DFT results

- BaPbTi2O6 (I4mm): GGA-PBE lattice parameter a 5.502 Å, D_calc 6.334 g/cm3, average nearest-neighbor distance 2.024 Å, d_min(Pb–first shell) 2.474 Å, longest Pb bond length in the first coordination shell 2.474 Å
- ordered Mg0.25Zn0.75O (P3m1), (0001) in-plane biaxial strain of +1%, no out-of-plane cell relaxation: GGA-PBE (remark: doubtful) static dielectric constant 10
- BiInS3 (R3c): PET-OMAD-S (machine-learned potential) formation enthalpy -0.5 eV/atom
- potassium barium fluoride KBaF3 (Pm-3m): AM05 theoretical E_g^dir 4.509 eV
- diamond-cubic Ge (Fd-3m): GGA-PBE incompressibility 60 GPa [expt.: bulk modulus = 75 GPa (diamond, single crystal, adiabatic)]
- SnSiO4 (F-43m): GGA-PBE cell volume per atom 23 Å3/atom
- In3GaSe3S, sheet, +1.5% biaxial strain in its plane: GGA-PBEsol average nearest-neighbor distance 2.533 Å, thickness between the outermost atoms 5.172 Å, d_min(Se–first shell) 2.515 Å, longest Se bond length in the first coordination shell 2.695 Å
- In4AlP4As (Imm2): SCAN hole effective mass m_h* harmonically averaged over directions 0.189 m_e
- Bi2SSeTe, sheet: PBE+D3 lowest optical phonon frequency at Γ (imaginary shown as negative) 43.69 cm^-1
- ilmenite-type MgGeO3: MACE-MPA-0 (machine-learned potential) ΔE (vs. C2/c phase) 21.48 meV atom⁻¹
- double perovskite Ba2LuRuO6: r²SCAN (remark: not the ground state) theoretical band-gap energy 0.8 eV
- zincite (ZnO), in the MgO lattice: GGA-PBE theoretical E_g^dir 0.857 eV [expt.: unstrained ZnO (wurtzite, P63mc): band gap = 3.2 eV]